Simulation summary

| Crystal | Space group | System | Theory | Result | observed |
|---|---|---|---|---|---|
| CsRh₄GeSiAs | #123 | - | r²SCAN | G 36 GPa; modulus of elasticity 90 GPa | - |
| Sc₂TeSe₂ | #5 | - | r²SCAN+rVV10 | formation energy from the elements -1.8 eV/atom | - |
| Ba7Cu8ZnSi16O48 | P1 | - | HSE06 | calculated energy band gap 3.7 eV | - |
| Rb₃Pd₉Ge₄Si₂ | #74 | - | r²SCAN | formation energy from the elements -0.5 eV/atom | - |
| ordered Hg₀.₂₅Zn₀.₇₅Te | #215 | - | r²SCAN | volumetric mass density 6.24 g/cm3; E_hull (compound itself excluded from the hull) 11 meV atom⁻¹; cohesion energy 2.21 eV/atom | - |
| Ca₃Ga₃Ge₂SbO₁₄ | #150 | (101̄0)-oriented surface | r²SCAN | surface energy per unit area 1.0 J/m2 | - |
| Cs₁₂O₃Te₂ | #166 | - | r²SCAN+rVV10 | mean atomic volume 50 Å3/atom | - |
| CaPd₇ | #194 | - | r²SCAN | volumetric mass density 10.31 g/cm3; E_hull (compound itself excluded from the hull) 12 meV atom⁻¹; cohesion energy 4.12 eV/atom; D(EF) 1.26 per eV per atom | - |
| ScRhO3 | Ibca | - | r²SCAN | B0 199 GPa | - |
| MnRh₅Al₂ | #123 | - | r²SCAN | G 92 GPa; modulus of elasticity 241 GPa | - |
| AgMgBeAlTe₄ | #82 | - | HSE06 with spin-orbit coupling where it matters, at 300 K | HSE06 hole DOS mass 0.66 m₀ | - |
| chromium germanium carbide | #59 | - | r²SCAN | B0 123 GPa | Cr2GeC (P63/mmc): bulk modulus 169 GPa (anvil cell compression) |